Calculated properties

At the r2SCAN+rVV10 level, the band of the wag of CH2 bonded to C and O (mixed with the umbrella of CH3 bonded to C; 3 modes per cell) at the reacting site after the step O-H* + Si(OEt)4 → O-Si(OEt)3* + EtOH on amorphous InGaZnO4 with 6.9 OH per nm² (1.2 nm² cell) (remark: such values missed their lab check in r2SCAN+rVV10; one small patch, and a learned potential made the glass; the product may have lower forms) shows an intensity-weighted ⟨ν̃_harm⟩ of 1401 cm-1 and a harmonic wavenumber ν̃ of the deuterated analogue (D instead of H) of 1172 cm-1.
At the RPBE at r2SCAN's lattice level, N on the O site (N_{O}) in polar orthorhombic HfO2 in Pca2_1 (charge +1, at a 3-fold site of O, C1 symmetry, local vibrational mode: the only one) (remark: its lab check passed, but had no case like this; may lie within the host's longitudinal optical band) shows a mode frequency (harmonic) of 783 cm-1.
According to DFT (PBEsol), the band of the twist of SiH2 bonded to Cl and Ge (one mode per cell) at the reacting site after the step SiH2Cl2(g) → SiH2Cl* + Cl* (at two bonded surface atoms (bare Si and bare Ge)) on Si(110) surface with all other sites capped by H (1.3 nm² cell) (remark: the product may have lower forms) has a harmonic normal-mode frequency of 664 cm-1.
According to rev-vdW-DF2, the band of the antisymmetric Zr-O stretch of O bonded to Hf and three Zr (mixed with the Zr-O stretch of O bonded to Hf and two Zr; one mode per cell) at the reacting site after the step HfCl3* → HfCl2* + Cl* (earlier: HfCl4 dissociates at its bond to Cl) on bare (-111) surface of monoclinic ZrO2 (1.3 nm² cell) (remark: such values missed their lab check in r2SCAN+rVV10; the product may have lower forms; less sure, as it couples to atoms that were held) has a harmonic normal-mode frequency of 519 cm-1.